DFT results

* HfIr6Si4 (P-6m2, No. 187), neutral Si vacancy (6-fold site), 33-atom simulation cell, with respect to the elemental phases: DFT-HSE06 (remark: doubtful: it includes the strain energy of another functional's geometry) formation energy 3.5 eV
* Pt5AlSi (P4/mmm, No. 123), neutral Pt vacancy (12-fold site), 28-atom simulation cell, with respect to the elemental phases: DFT-r2SCAN (remark: doubtful) formation energy 1.1 eV
* HfTi2C2N (P3m1, No. 156), neutral N on the C site (next to 6 Ti), 54-atom simulation cell, with respect to the elemental phases: DFT-HSE06 (remark: doubtful: it includes the strain energy of another functional's geometry) formation energy -1.5 eV
* Ga7P4As3 (Cm, No. 8), neutral Ga vacancy (site 6 of 7), 42-atom simulation cell, with respect to the elemental phases: DFT-PBEsol (remark: doubtful) formation energy 4.0 eV
* Sc4Ru3Pd (P4/mmm, No. 123), neutral Pd vacancy, 32-atom simulation cell, with respect to the elemental phases: DFT-PBEsol formation energy 2.4 eV
* Ca3LaZn8 (P3, No. 143), neutral Ca vacancy (next to 1 Ca, 3 La and 12 Zn), 36-atom simulation cell, with respect to the elemental phases: DFT-r2SCAN formation energy 0.9 eV
* In3Ga2Al2As7 (P1, No. 1), neutral Ga vacancy (site 1 of 2), 28-atom simulation cell, with respect to the elemental phases: r2SCAN+D4 formation energy 3.9 eV
* zinc metavanadate (ZnV2O6) (Amm2, No. 38), neutral He at an interstitial site, 36-atom simulation cell, with respect to the elemental phases: optB86b-vdW (remark: doubtful: it includes the strain energy of another functional's geometry) formation energy 0.0 eV
* CdZn3S4 (R3m, No. 160), neutral Zn vacancy (site 1 of 3), 32-atom simulation cell, with respect to the elemental phases: vdW-DF3-opt2 (remark: doubtful: it includes the strain energy of another functional's geometry) formation energy 3.8 eV
* Hf4Ti2Al3C3 (C2/c, No. 15), neutral Al on the Ti site, 24-atom simulation cell, with respect to the elemental phases: PET-OMAD-S (machine-learned potential) formation energy 2.0 eV
* SnSi15 (P3m1, No. 156), neutral Si vacancy (site 5 of 15), Si-rich case, periodic cell with 64 atoms: MACE-MPA-0 (machine-learned potential) (remark: doubtful: the cell, or its vacuum, may be too small for this result) formation energy 2.9 eV
* Ag5Pb2O6 (P-31m, No. 162), neutral B at an interstitial site, 26-atom simulation cell, with respect to the elemental phases: MACE-MPA-0 (machine-learned potential) formation energy -3.3 eV
* Hf3TaS2Se6 (P2/m), neutral Se-on-S antisite, 36-atom cell, from the pure elements: vdW-DF-C09 (remark: doubtful: it includes the strain energy of another functional's geometry) formation energy 0.7 eV
* W2Re2SSe7 (P1, No. 1), neutral W on the Se site (site 3 of 7), 24-atom simulation cell, with respect to the elemental phases: DFT-r2SCAN (remark: doubtful: it includes the strain energy of another functional's geometry) formation energy 4.8 eV
* Ba5Bi3O (Fmmm), neutral O vacancy, 36-atom cell, from the pure elements: MACE-MPA-0 (machine-learned potential) (remark: doubtful) formation energy 5.2 eV
* Al3P2As (P-4m2, No. 115), neutral As on the Al site (site 2 of 4), 48-atom simulation cell, with respect to the elemental phases: DFT-HSE06 (remark: doubtful: it includes the strain energy of another functional's geometry) formation energy 3.1 eV